DFT results

free pair of neutral silver and rhenium atoms, state: lowest found, energy reference: free atoms
functional: scalar-relativistic MP2
remark: not checked against measurements
pair potential V(r) at r = 0.4 Å: 7896.1 eV
pair potential V(r) at r = 1 Å: 257.3 eV

free pair of neutral fluorine and zirconium atoms, state: lowest found, energy reference: free atoms
functional: scalar-relativistic MP2
remark: not checked against measurements
pair potential V(r) at r = 0.7 Å: 239.3 eV
pair potential V(r) at r = 0.8 Å: 135.4 eV
pair potential V(r) at r = 0.9 Å: 78.07 eV
pair potential V(r) at r = 1 Å: 45.50 eV
pair potential V(r) at r = 1.1 Å: 25.87 eV
pair potential V(r) at r = 1.2 Å: 13.24 eV

free pair of neutral sodium and lanthanum atoms, state: lowest found, energy reference: free atoms
functional: scalar-relativistic PBE0
remark: not checked against measurements
pair potential V(r) at r = 1.8 Å: 7.047 eV
pair potential V(r) at r = 2 Å: 3.489 eV
pair potential V(r) at r = 2.2 Å: 1.692 eV
pair potential V(r) at r = 2.4 Å: 0.709 eV
pair potential V(r) at r = 2.6 Å: 0.128 eV
pair potential V(r) at r = 2.8 Å: -0.220 eV

an isolated pair of neutral N and In atoms, lowest electronic state found, relative to the separate atoms
functional: scalar-relativistic PBE0
remark: not checked against measurements
pair potential V(r) at r = 1.6 Å: 1.316 eV
pair potential V(r) at r = 1.8 Å: -1.048 eV
pair potential V(r) at r = 2 Å: -1.673 eV

free pair of neutral krypton and rubidium atoms, state: lowest found, energy reference: free atoms
functional: scalar-relativistic r2SCAN
remark: not checked against measurements
pair potential V(r) at r = 0.3 Å: 8500.1 eV
pair potential V(r) at r = 0.35 Å: 5751.6 eV
pair potential V(r) at r = 0.4 Å: 3983.5 eV
pair potential V(r) at r = 0.45 Å: 2868.7 eV
pair potential V(r) at r = 0.5 Å: 2144.4 eV
pair potential V(r) at r = 0.6 Å: 1164.8 eV

free pair of neutral zirconium and cesium atoms, state: lowest found, energy reference: free atoms
functional: scalar-relativistic MP2
remark: not checked against measurements
pair potential V(r) at r = 1.4 Å: 64.03 eV
pair potential V(r) at r = 1.5 Å: 44.19 eV
pair potential V(r) at r = 1.6 Å: 30.62 eV
pair potential V(r) at r = 1.8 Å: 14.37 eV
pair potential V(r) at r = 2 Å: 6.529 eV
pair potential V(r) at r = 2.8 Å: 0.107 eV

free pair of neutral palladium and xenon atoms, state: lowest found, energy reference: free atoms
functional: scalar-relativistic CCSD(T)
remark: not checked against measurements
pair potential V(r) at r = 0.35 Å: 9193.8 eV
pair potential V(r) at r = 0.4 Å: 6383.0 eV
pair potential V(r) at r = 0.45 Å: 4629.7 eV
pair potential V(r) at r = 0.5 Å: 3441.9 eV
pair potential V(r) at r = 0.6 Å: 1954.6 eV
pair potential V(r) at r = 0.7 Å: 1135.0 eV

free pair of neutral silicon and technetium atoms, state: lowest found, energy reference: free atoms
functional: scalar-relativistic LDA
remark: not checked against measurements
pair potential V(r) at r = 1.8 Å: -3.576 eV
pair potential V(r) at r = 2 Å: -5.059 eV

an isolated pair of neutral Sb atoms, lowest electronic state found, relative to the separate atoms
functional: scalar-relativistic ωB97M-V
remark: not checked against measurements
pair potential V(r) at r = 0.35 Å: 9516.4 eV
pair potential V(r) at r = 0.4 Å: 6653.1 eV
pair potential V(r) at r = 0.45 Å: 4835.8 eV
pair potential V(r) at r = 0.5 Å: 3589.6 eV
pair potential V(r) at r = 0.6 Å: 2036.5 eV
pair potential V(r) at r = 0.7 Å: 1194.3 eV

an isolated pair of neutral Mg and Sn atoms, lowest electronic state found, relative to the separate atoms
functional: scalar-relativistic LDA
remark: not checked against measurements
pair potential V(r) at r = 1.8 Å: 4.235 eV
pair potential V(r) at r = 2 Å: 1.235 eV
pair potential V(r) at r = 2.2 Å: -0.316 eV
pair potential V(r) at r = 2.4 Å: -1.035 eV

free pair of neutral sodium and calcium atoms, state: lowest found, energy reference: free atoms
functional: scalar-relativistic MP2
remark: not checked against measurements
pair potential V(r) at r = 0.9 Å: 88.91 eV
pair potential V(r) at r = 1 Å: 63.56 eV
pair potential V(r) at r = 1.1 Å: 45.15 eV
pair potential V(r) at r = 1.2 Å: 31.63 eV
pair potential V(r) at r = 1.3 Å: 22.24 eV
pair potential V(r) at r = 1.4 Å: 15.89 eV

free pair of neutral neon and potassium atoms, state: lowest found, energy reference: free atoms
functional: scalar-relativistic Hartree-Fock
remark: not checked against measurements
pair potential V(r) at r = 1.5 Å: 9.017 eV
pair potential V(r) at r = 1.6 Å: 6.114 eV
pair potential V(r) at r = 1.8 Å: 2.780 eV
pair potential V(r) at r = 2 Å: 1.280 eV
pair potential V(r) at r = 2.2 Å: 0.620 eV
pair potential V(r) at r = 2.4 Å: 0.332 eV